DFT results

When Te substituting for P in In4N2PAs (space group P3m1) (1 in 4) is calculated with HISS, the near-Fermi-level density of states (DOS, window half-width ≈ 0.4 eV) is 0.051 states/eV per atom.